(10-17)-oriented CaTi(BO3)2 surface (R-3, #148) by r2SCAN => surface energy 0.89 J/m²